First-principles data

[r2SCAN with HSE06 band edges] scheelite-type CaWO4, tungsten self-interstitial, under the most favorable growth conditions for the defect (remark: further charges may be stable): defect formation energy at mid-gap = 2.66 eV
[r2SCAN+rVV10] LiGaBr4 (space group P21/c), (001) surface, ending in Br over Br and Li: half the trace of the surface stress tensor (tensile positive) = 0.1 N/m
[r2SCAN] Pd3Sn4 (1 0 0) surface (space group C2/m), terminated by half a layer of Sn, with Pd beneath and, on the other side, terminated by half a layer of Sn, with Sn and Pd beneath: averaged surface energy E_surf = 0.97 J m⁻², mean surface stress (fxx + fyy)/2 (tension positive) = 0.7 N/m
[r2SCAN] rutile-like CoC4N6 (1 1 0) surface, N-terminated, with 2 C beneath, from the bulk band edges: electron affinity χ = 5.17 eV
[r2SCAN] Cu2O (space group Imma), (110) surface, ending in half a plane of Cu over O: specific surface energy = 0.86 J m⁻²
[HSE06] BaSb2O6 (0001) surface (space group P-31m), terminated by half a layer of Ba, with 3 O beneath, from the bulk band edges: E_vac − E_VBM = 5.61 eV
[HSE06] Se2S (space group C2), oxygen substitutional on sulfur: transition level ε(0/−1) measured from the VBM = 1.84 eV, transition level ε(0/−1) measured down from the CBM = 0.21 eV, transition level ε(−1/−2) measured from the VBM = 1.90 eV, transition level ε(−1/−2) measured down from the CBM = 0.15 eV
[r2SCAN] Zr0.5Hf0.5O2 (space group P21/c), random alloy: atomic volume = 11.7 Å³/atom